DFT results

Formula; Space group; Case; Method; Remark; Result
monoclinic NbWReS₆; P2₁/m; scheme: MBD-FI, parts: layers; HSE06+MBD-FI (on r2SCAN's structures); -; E_exf (HSE06+MBD-FI) 17.9 meV/Å^2
rhombohedral FeAl(BO₃)₂; R3̄; temperature: 300, grain: 20; Boltzmann equation in PET-OMat, on a structure that the potential relaxed and DFT didn't; without scattering by spins; "κL along b at 300 K (BTE, MLIP) 19.15 W/(m K); c-axis phonon thermal conductivity κph at T = 300 K (Boltzmann transport equation, MLFF) 17.69 W/(m K); orientationally averaged lattice thermal conductivity κ_lat with grain-boundary scattering (d = 20 nm, T = 300 K, ML potential, BTE) 7.17 W/(m K)"
tetragonal BaCu₉Au₄; I4/mcm; -; DFT (r2SCAN); -; incompressibility 115 GPa
Ca2Rh3Sb; R-3m; (01-12) surface; DFT (r2SCAN); -; WF 3.66 eV
Co2AlSi; Fm-3m; -; r2SCAN, with independent particles; -; "thin-film extinction coefficient (k) at λ = 248 nm 1.37; n_film(248 nm) 2.86"
orthorhombic Hf₂Zr₂Os₂PdPtSb₄ (010); Pmm2; -; DFT (r2SCAN); may be polar; surface energy σ 1.71 J m⁻²
trigonal Sc₃Pt₂AuSnSb₂; P3m1; -; DFT (r2SCAN); -; "density 9.20 g/cm^3; decomposition energy ΔEd (compound minus competing phases) 7 meV atom⁻¹; cohesion energy 5.04 eV per atom"
orthorhombic BiReO₄ (102); Cmcm; -; DFT (r2SCAN); -; surface energy σ 1.03 J m⁻²
Au3InO6; R-3; -; DFT (r2SCAN); -; E_form -0.50 eV per atom
HgAs4; P212121; -; hybrid DFT (HSE06); -; computed minimum direct band gap 1.34 eV
hexagonal Nb₂IrAl₃ (202̄1); P6₃/mmc; -; DFT (PBEsol); -; surface energy σ 2.33 J m⁻²
hexagonal BaPb₂; P6₃/mmc; -; DFT (r2SCAN); -; E_form -0.61 eV per atom
tetragonal DyRhGa₅; P4/mmm; -; phonons alone in r2SCAN, at 300 K; -; electron mean free path λ (300 K) 10.5 nm
SnO; P31c; -; HSE06, on the structure from r2SCAN+rVV10; -; high-frequency dielectric constant (HSE06) 6.07
tetragonal NbAl; P4/mmm; -; DFT (r2SCAN); -; E_form -0.35 eV per atom
orthorhombic Sr₂Pt₂Au; Immm; -; DFT (r2SCAN); -; "density 10.64 g/cm^3; decomposition energy ΔEd (compound minus competing phases) 19 meV atom⁻¹; cohesion energy 4.54 eV per atom; DOS at EF 0.32 per eV per atom"
hexagonal ordered RbBaSb₀.₅P₀.₅; P6̄m2; -; DFT (r2SCAN); -; net magnetization 0.00 Bohr magnetons per atom
tetragonal HfTa₂N; P4/nmm; -; DFT (r2SCAN); -; E_form -0.93 eV per atom
Sn7Te2Cl10; P1; -; hybrid DFT (HSE06); -; computed band-gap energy 1.78 eV
tetragonal Nb₃Si₂; P4/mbm; -; DFT (r2SCAN); -; "modulus of rigidity (G) 121 GPa; elastic modulus 304 GPa"
orthorhombic Ti₂O₃; Pbca; -; r2SCAN+U, with HSE06's ε∞; -; highest Γ-point phonon frequency including LO–TO splitting 740 1/cm
trigonal Ni₂Be₂Si (101̄0); P3m1; ISPIN = 1; DFT (r2SCAN); -; surface energy σ 2.03 J m⁻²
Tl2SnSb3O12; P312; -; r2SCAN+rVV10; -; "signed spin polarisation of the current (majority +, minority −) 0.00 %; rms electron velocity at the Fermi level 4.78 10⁵ m/s; min. plasma freq. over all directions 2.40 eV; bulk resistivity times mean free path, ρ0λ 40.7 10⁻¹⁶ Ω m²; best-axis ρλ product 39.9 10⁻¹⁶ Ω m²; resistivity–mean free path product along the least favorable axis 42.4 10⁻¹⁶ Ω m²"
rhombohedral PbSnGe₂Te₄; R3m; -; hybrid DFT (HSE06); -; computed band-gap energy 0.82 eV